We ran r2SCAN on ReSi₃V₄ (#140) and found that its highest zone-centre line's slope with pressure is 3.32 cm⁻¹ per GPa, its highest zone-centre line's Grüneisen parameter is 1.40, its highest Raman-active line's slope with pressure is 3.32 cm⁻¹ per GPa, its least Grüneisen parameter of a zone-centre line above 50 cm⁻¹ is 1.01, its bulk modulus under hydrostatic pressure is 222 GPa and its highest vibration at Γ, without the longitudinal shift is 527 cm⁻¹.